First-principles data

Formula & Symmetry & Case & Functional & Remark & Result \\
\hline
Cr4TiSe8 & P-3m1 & Te on the Se site (TeSe) (4-fold site), 1/16 substitution & rMS-RPBEl & doubtful: it includes the strain energy of another functional's geometry & substitution energy 0.47 eV \\
δ-PtBi2(110) & - & slab thickness = 8.6 Å & r²SCAN+SOC & doubtful & electronic density of states near the Fermi level (within about 0.2 eV) 0.462 states/eV per atom \\